Compound & Symmetry & Method & Result \\
\hline
Rb3GaF6 & Fm-3m & HSE06 & theoretical minimum direct band gap 8.26 eV \\
NpBi6O12 & No. 148 & HSE06 & theoretical minimum direct band gap 3.41 eV; calculated density 8.90 g/cm³; decomposition energy (negative if stable) -9 meV atom⁻¹ \\
Ca3P2 & No. 164 & HSE06 & theoretical minimum direct band gap 2.66 eV \\
InSiS3 & P-31m & HSE06 & theoretical minimum direct band gap 2.91 eV \\
CuGdO3 & No. 167 & r²SCAN+U & theoretical minimum direct band gap 1.13 eV \\
Sb2AsSe2 & No. 12 & HSE06 & theoretical minimum direct band gap 0.52 eV \\
InCu2BS4 & No. 121 & HSE06 & theoretical minimum direct band gap 1.40 eV \\
Co3NiAgO8 & No. 166 & HSE06 & theoretical minimum direct band gap 1.79 eV \\